Calculated properties

Fe₂InGa₃Se₈ (No. 5), spins ferromagnetic / MS-PBEl (remark: doubtful: it includes the strain energy of another functional's geometry) / formation energy from the elements: -0.44 eV/atom
HfTaSnS6 (P3m1) / rev-vdW-DF2 / formation energy from the elements: -1.11 eV/atom